K2Sn2O3 (I213), (301) surface
functional: r2SCAN+rVV10
remark: may be polar
γ_surf: 0.7 J/m²

Ca2Hf2N3O (R-3m)
functional: r²SCAN
minimum principal-axis plasma energy ħω_p,min: 4.08 eV
intermediate principal plasma energy normalized to the largest: 1
flat-surface absorptance averaged over the solar spectrum: 56 %
visible light transmittance of a film 10 nm thick: 91 %
plasmonic figure of merit −ε′/ε″ at 633 nm: 0.00
reflectance R at λ = 633 nm: 5 %

Pt5Al2O4 (P-3m1)
functional: r²SCAN
ΔH_f: -1.6 eV atom⁻¹

Ag3PS4 (silver thiophosphate) (Pmn2_1), gap: HSE06
functional: r2SCAN+rVV10 with the gap of HSE06, with independent particles
layer thickness d (OD = 3, λ = 193 nm): 77 nm
film n at 193 nm: 2.29
thin-film extinction coefficient (k) at λ = 193 nm: 1.35

PtS (platinum(II) sulfide) (P4_2/mmc), gap: G0W0, wavelength: 193, period: 100, width: 30, height: 150
functional: r2SCAN with the gap of G0W0@r2SCAN, with independent particles
film n at 193 nm: 2.29
thin-film extinction coefficient (k) at λ = 193 nm: 1.29

IrMg2O6Tc (P2_1/c)
functional: r²SCAN
cell volume per atom: 10 Å^3/atom

GeO4W (Cmmm)
functional: r2SCANh
theoretical energy gap: 0.9 eV

As2Ru2Sr(001) slab (I4/mmm)
functional: r²SCAN
work function: 1.6 eV

Be4C5Ti3 (R-3m)
functional: r²SCAN
ΔH_f: -0.6 eV atom⁻¹

NiO6Pd3 (R3)
functional: Meep, on r2SCAN+U with the gap of HSE06
ER of the wire-grid polarizer (WGP) at 365 nm: 35.5 dB
wire-grid transmittance T at λ = 365 nm: 63 %

Ag2BeSiTe4 (I-4), temperature: 300
functional: PBEsol
lattice thermal conductivity along the most conductive direction at 300 K from the Boltzmann transport equation with PBEsol: 2.31 W/mK
directionally averaged isotopically pure lattice thermal conductivity κ_lat at 300 K from the Boltzmann transport equation with the PBEsol functional: 2.20 W/mK
4ph share of the total scattering rate of heat-carrying phonons in a PBEsol phonon BTE calculation at 300 K: 21.1 %
phonon mean free path at 50% cumulative lattice thermal conductivity at 300 K (BTE, PBEsol): 61.8 nm
PBEsol lattice thermal conductivity κ_a at T = 300 K from the Peierls–Boltzmann equation: 2.31 W/mK
κ_L along b at 300 K (BTE, PBEsol): 2.31 W/mK

InNb3S6 (P6_322), start: r²SCAN
functional: G0W0@r2SCAN
quasiparticle residue Z_F at the Fermi surface in G₀W₀ starting from r2SCAN: 0.68
G0W0 band narrowing at the Fermi level (r2SCAN starting point): -2 %
occupied bandwidth from G₀W₀ on top of r²SCAN: 1.18 eV